Calculated properties

Q: What does HSE06 with spin-orbit coupling give for PbTh2O2 (I4/mmm)?
A: The Δk_W of the Weyl points nearest E_F (HSE06) is 0.00 Å⁻¹ and the log₁₀ of the HSE06 free-electron density n (cm⁻³) at 300 K is 19.5.